Simulation summary

Y8ON [P-1], 2 + 2 superlattice
functional: SevenNet-0 (machine-learned potential)
polycrystalline shear modulus in the Voigt-Reuss-Hill approximation: 7.69 GPa
Hill Young's modulus EH: 21.70 GPa
isotropic Poisson ratio (VRH): 0.411
aggregate compressional wave velocity VP: 3.530 km s⁻¹
transverse elastic wave velocity in the polycrystal: 1.374 km s⁻¹
ΘD (elastic): 148.9 K

MgAs2 [I4122, No. 98]
functional: HSE06
ΔEf: -0.4 eV per atom

CuZrGeP [P4/nmm, No. 129]
functional: r²SCAN
atomic volume: 16 Å3/atom

InB2 [P6/mmm, No. 191]
functional: OFR2
near-Fermi-level density of states (DOS, window half-width ≈ 0.4 eV): 0.290 states/eV per atom

Hg3S2Se [Cc, No. 9]
functional: Stillinger-Weber (force field)
bulk modulus: 62 GPa

rock-salt NbC [Fm-3m]
functional: LDA
ΔEf: -0.7 eV per atom
measured: formation enthalpy -0.7291 eV/atom (298 K)

Mg2Ga2S5, sheet
functional: HSE06+D3
calculated Eg (direct): 2.570 eV

Tl6Zr [Fm-3m, No. 225]
functional: HSE06
ΔEf: 0.1 eV per atom